Compound  Space group  System  Functional  Remark  Result
monoclinic zirconium oxide  P2<sub>1</sub>/c  pair made of a lanthanum atom occupying a zirconium lattice site and a gallium atom occupying a zirconium lattice site, lowest-energy structure taken separately for each charge  DFT-r2SCAN  not checked against measurements  minimum principal component of the elastic dipole tensor, charge state -2, Fermi level at the valence band maximum (positive for expansion) 4.1 eV; middle eigenvalue of the elastic dipole tensor, charge state -2, E<sub>F</sub> at the valence band maximum (positive for lattice expansion) 11.0 eV; elastic dipole tensor, max. principal value (q = -2, E<sub>F</sub> at VBM, > 0 for expansion) 26.3 eV
sapphire (aluminium oxide)  -  pair made of the copper interstitial and a lanthanum atom occupying an aluminum lattice site, lowest-energy structure taken separately for each charge  DFT-HSE06  not checked against measurements  minimum principal component of the elastic dipole tensor, charge state +1, Fermi level at the valence band maximum (positive for expansion) 44.8 eV; middle eigenvalue of the elastic dipole tensor, charge state +1, E<sub>F</sub> at the valence band maximum (positive for lattice expansion) 46.1 eV; elastic dipole tensor, max. principal value (q = +1, E<sub>F</sub> at VBM, > 0 for expansion) 46.1 eV
4H-silicon carbide  P6<sub>3</sub>mc  pair made of the nitrogen interstitial and the nitrogen interstitial, lowest-energy structure taken separately for each charge  DFT-r2SCAN  not checked against measurements  algebraically smallest eigenvalue of P<sub>ij</sub>, the elastic dipole tensor, in the 0 charge state (positive if the crystal expands) 9.8 eV; intermediate eigenvalue of the elastic dipole tensor in charge state 0 (positive for lattice expansion) 17.5 eV; maximum eigenvalue of the elastic dipole tensor P<sub>ij</sub> for q = 0 (positive = expansive) 52.5 eV
ZB gallium(III) arsenide  -  pair made of a tin atom occupying a gallium lattice site and a silicon atom occupying an arsenic lattice site, lowest-energy structure taken separately for each charge  DFT-r2SCAN  -  algebraically smallest eigenvalue of P<sub>ij</sub>, the elastic dipole tensor, in the 0 charge state (positive if the crystal expands) 4.3 eV; intermediate eigenvalue of the elastic dipole tensor in charge state 0 (positive for lattice expansion) 4.3 eV; maximum eigenvalue of the elastic dipole tensor P<sub>ij</sub> for q = 0 (positive = expansive) 4.6 eV
hexagonal gallium(III) nitride  -  pair made of the beryllium interstitial and a magnesium atom occupying a gallium lattice site, lowest-energy structure taken separately for each charge  DD-r²SCAN  not checked against measurements  minimum principal component of the elastic dipole tensor, charge state +1, Fermi level at the valence band maximum (positive for expansion) 7.2 eV; middle eigenvalue of the elastic dipole tensor, charge state +1, E<sub>F</sub> at the valence band maximum (positive for lattice expansion) 9.9 eV; elastic dipole tensor, max. principal value (q = +1, E<sub>F</sub> at VBM, > 0 for expansion) 12.0 eV
β-Ga2O3  C2/m  Be on Ga's site next to C on O's site, in its lowest form at each charge  DFT-r2SCAN  not checked against measurements  minimum principal component of the elastic dipole tensor, charge state +1, Fermi level at the valence band maximum (positive for expansion) -0.2 eV; middle eigenvalue of the elastic dipole tensor, charge state +1, E<sub>F</sub> at the valence band maximum (positive for lattice expansion) 3.4 eV; elastic dipole tensor, max. principal value (q = +1, E<sub>F</sub> at VBM, > 0 for expansion) 9.7 eV
diamond-cubic germanium  -  pair made of a substitutional indium atom and a substitutional bismuth atom, lowest-energy structure taken separately for each charge  DFT-HSE06  -  algebraically smallest eigenvalue of P<sub>ij</sub>, the elastic dipole tensor, in the 0 charge state (positive if the crystal expands) 11.1 eV; intermediate eigenvalue of the elastic dipole tensor in charge state 0 (positive for lattice expansion) 12.3 eV; maximum eigenvalue of the elastic dipole tensor P<sub>ij</sub> for q = 0 (positive = expansive) 12.3 eV
wurtzite aluminum nitride  -  pair made of a zinc atom occupying an aluminum lattice site and a hafnium atom occupying an aluminum lattice site, lowest-energy structure taken separately for each charge  DD-r²SCAN  not checked against measurements  minimum principal component of the elastic dipole tensor, charge state -1, Fermi level at the valence band maximum (positive for expansion) 9.2 eV; middle eigenvalue of the elastic dipole tensor, charge state -1, E<sub>F</sub> at the valence band maximum (positive for lattice expansion) 23.2 eV; elastic dipole tensor, max. principal value (q = -1, E<sub>F</sub> at VBM, > 0 for expansion) 23.5 eV
diamond cubic silicon  Fd-3m  pair made of the chromium interstitial and a substitutional aluminum atom, lowest-energy structure taken separately for each charge  DD-r²SCAN  -  minimum principal component of the elastic dipole tensor, charge state +1, Fermi level at the valence band maximum (positive for expansion) 4.3 eV; middle eigenvalue of the elastic dipole tensor, charge state +1, E<sub>F</sub> at the valence band maximum (positive for lattice expansion) 7.3 eV; elastic dipole tensor, max. principal value (q = +1, E<sub>F</sub> at VBM, > 0 for expansion) 10.6 eV
monoclinic hafnium dioxide  P2<sub>1</sub>/c  pair made of the copper interstitial and a strontium atom occupying a hafnium lattice site, lowest-energy structure taken separately for each charge  DFT-HSE06  not checked against measurements  minimum principal component of the elastic dipole tensor, charge state -1, Fermi level at the valence band maximum (positive for expansion) 14.7 eV; middle eigenvalue of the elastic dipole tensor, charge state -1, E<sub>F</sub> at the valence band maximum (positive for lattice expansion) 22.3 eV; elastic dipole tensor, max. principal value (q = -1, E<sub>F</sub> at VBM, > 0 for expansion) 33.5 eV